Within HISS, a (100) thin film of WIr₃ intermetallic (~9 Å thick ({0001} of the parent hexagonal lattice)) is found to have a computed band gap of 0.00 eV. A Nb substitutional on La (Nb(La)) in LaTaO₄ (lanthanum tantalum oxide) (Cmc2₁, #36) (1 out of 4) was studied in HSE06, where its computed widest gap near the Fermi level equals 3.451 eV, its computed gap between filled and empty levels equals 1.081 eV and its net spin moment of the cell equals 2 μB. Mg substituting for Ge in GeS2 (I-42d) (1 in 10) was studied in PBEsol, where its net spin moment of the cell equals 1.995 μB and its largest spin moment on one atom equals 0.196 μB. A 2D sheet of MnPt₃O₈ (manganese platinum oxide) (R3̄m, #166) (1 layer thick) was studied in LDA (remark: not the ground state), where its largest spin moment on one atom equals 2.524 μB. Within SCAN+rVV10, a neutral Ti monovacancy (V(Ti)) (site 1 of 2) in Ti₄InGeC₂ (P6̄m2, #187) (simulation box of 32 atoms) (remark: doubtful: the average over energy may be far from the value at the Fermi level itself, and can even change the other way) is found to have a density of states within about 0.4 eV of the Fermi level of 0.387 states/eV per atom. The (101) face of Ti₄Ru₅Ge (titanium ruthenium germanide) (P4/mmm, #123) (11.9 Å slab) was studied in PBEsol, where its computed band gap equals 0.00 eV. The (100) face of SrPtAgGa₂ intermetallic (P4/nmm, #129) (6.6 Å slab) was studied in r2SCAN, where its mean distance to the nearest neighbour equals 2.660 Å, its distance between the film's outermost nuclei equals 4.742 Å and its shortest distance between two atoms equals 2.458 Å. A neutral Br monovacancy (V(Br)) (site 1 of 2) in Na₂AgSbBr₆ (R3, #146) (simulation box of 40 atoms) was studied in r2SCAN, where its computed widest gap near the Fermi level equals 1.095 eV and its computed gap between filled and empty levels equals 1.095 eV. Within LDA, a neutral Bi monovacancy (V(Bi)) in MgZr₆Bi₂ intermetallic (P31m, #157) (27 atoms per supercell, pure elements as reference) (remark: doubtful: it includes the strain energy of another functional's geometry) is found to have a formation energy of 3.94 eV. A Cs substitutional on K (Cs(K)) (8-fold site) in K₃ZnF₆ (potassium zinc fluoride) (I4/m, #87) (1 out of 9) was studied in PET-MAD-S 1.6 (machine-learned potential), where its substitution energy equals 0.02 eV. Within PET-OMat-S+D3(BJ) (machine-learned potential), V substituting for Ga in β-GaSe (P63/mmc) (1 in 16) is found to have a substitution energy of 1.67 eV. V₃Mo₃Al intermetallic (P1̄, #2) was studied in MACE-MPA-0 (machine-learned potential), where its lowest optical phonon at the zone centre (negative if imaginary) equals 150.0 cm⁻¹. Sn substituting for Ge in Hf3Ti2Ge3 (P63/mcm) (1 in 12) was studied in r²SCAN+SOC, where its density of states within about 0.4 eV of the Fermi level equals 0.537 states/eV per atom. Within PBEsol, a Tl substitutional on Ga (Tl(Ga)) in Co₂Ga₂Ge (cobalt gallium germanide) (P3̄m1, #164) (1 out of 12) is found to have a substitution energy of 1.67 eV. Within HSE12s, a Co substitutional on Mn (Co(Mn)) in MnGaGe (manganese gallium germanide) (P4/nmm, #129) (1 out of 8) is found to have a density of states within about 0.4 eV of the Fermi level of 0.254 states/eV per atom, a spin polarisation near the Fermi level of -4.45 %, a net spin moment of the cell of 28.16 μB and a largest spin moment on one atom of 4.098 μB. A Br substitutional on S (Br(S)) in AuGaS₂ (gold gallium sulfide) (R3̄m, #166) (x_Br = 7.14%) was studied in r2SCAN, where its computed widest gap near the Fermi level equals 1.064 eV and its computed gap between filled and empty levels equals 0.000 eV. Ta substituting for Nb in ZrNb3O6 (R-3) (1 in 12) was studied in r²SCAN+D3(BJ)-ATM, where its computed widest gap near the Fermi level equals 1.215 eV and its computed gap between filled and empty levels equals 1.215 eV. Within DD-r²SCANH, Cs₃PtH₅ (cesium platinum hydride) (P4/mbm, #127) is found to have a computed widest gap near the Fermi level of 4.200 eV and a computed gap between filled and empty levels of 4.200 eV. Within r2SCAN, the (112̄0) face of MnFe₂Ni intermetallic (P3m1, #156) (6.1 Å slab) (remark: doubtful: the cells may differ in a second way, such as a distortion that only some of them made, so their differences needn't come from the stated change) is found to have a surface energy of 1.78 J/m². Within PET-OMAD-S (machine-learned potential), a Sb substitutional on Bi (Sb(Bi)) in Pt₂BiTe₃ (platinum bismuth telluride) (P3̄m1, #164) (1 out of 6) is found to have a substitution energy of -0.08 eV. A Zr substitutional on Sc (Zr(Sc)) in ScPdNi₄ intermetallic (F4̄3m, #216) (1 out of 4) was studied in optPBE-vdW, where its substitution energy equals -0.25 eV. Within PBEsol, ordered Ta₀.₅Nb₀.₅As₀.₅P₀.₅ (Cm, #8) is found to have a formation energy of -0.86 eV per atom. Within HSE06, Sc₄Ru₃Co intermetallic (I4/mmm, #139) is found to have a density of states within about 0.2 eV of the Fermi level of 0.488 states/eV per atom. Within optB88-vdW, Sr substituting for La (site 1 of 2) in CaLa2Ir (R3m) (1 in 14) is found to have a density of states within about 0.4 eV of the Fermi level of 1.028 states/eV per atom.